First-principles data

Calculations on Bi1 S1 Tl1 (C2/m, monoclinic) with r2SCAN+D3(BJ) yield a density of 8.878 g cm⁻³, a ⟨dNN⟩ of 2.826 Å, an a of 12.06 Å, a unit cell dimension b of 3.567 Å, a unit cell dimension c of 7.800 Å and a lattice angle β of the conventional cell of 96.87 deg.
With GGA-PBEsol, we obtain for Ba1 La1 Ni1 O6 Sb1 (Cm, monoclinic) a density of 7.141 g cm⁻³, a ⟨dNN⟩ of 2.106 Å, an a of 9.794 Å, a unit cell dimension b of 5.655 Å, a unit cell dimension c of 5.708 Å and a lattice angle β of the conventional cell of 125.6 deg.